Calculated properties

r2SCAN with HSE06's shift run on melt-quenched amorphous Hf0.67Zr0.33OxNy (N/(N+O) = 0.14) (remark: a learned potential made the glass) finished: computed band gap energy by the Tauc method = 4.00 eV, refractive index at 633 nm = 2.225
r2SCAN+rVV10 run on melt-quenched amorphous Ta0.58Ge0.31Al0.11O2.235 (remark: a learned potential made the glass) finished: density = 6.210 g cm⁻³, Young's modulus E = 88.4 GPa, average cation CN = 5.05, average bond distance = 1.890 angstrom, formation energy = -2.66 eV per atom
r2SCAN with HSE06's shift run on amorphous La39Hf37Al24 oxide (remark: a learned potential made the glass) finished: computed band gap energy by the Tauc method = 5.63 eV, refractive index at 633 nm = 1.989
r2SCAN with HSE06's shift run on amorphous Ga66In34 oxide (remark: a learned potential made the glass) finished: refractive index at 633 nm = 1.969
r²SCAN run on melt-quenched amorphous La0.47Ti0.33Al0.2O1.665 (remark: a learned potential made the glass) finished: zero-frequency dielectric constant = 22.1
r2SCAN+rVV10 run on amorphous Hf58La25Al17 oxide (remark: a learned potential made the glass) finished: density = 7.663 g cm⁻³, Young's modulus E = 114 GPa, average cation CN = 6.19, average bond distance = 2.188 angstrom, formation energy = -3.67 eV per atom
r2SCAN with HSE06's shift run on amorphous Ge45Se28S19Te8 (remark: a learned potential made the glass; this method failed a lab check: Tauc gap, between like materials) finished: computed band gap energy by the Tauc method = 0.963 eV
HSE run on melt-quenched amorphous Si0.78Y0.22OxNy (N/(N+O) = 0.32) (remark: a learned potential made the glass) finished: computed gap with tail states = 4.67 eV